Calculations on layered hexagonal (held flat) ZnO with Mg on 16.7% of the cation sites (clamped to the wurtzite phase's (0001) plane at 0% biaxial strain, one quasi-random Zn40Mg8O48 cell) with PBEsol (remark: not checked against measurements) yield a lattice parameter a of 3.236 Å and a lattice constant c of 4.836 Å.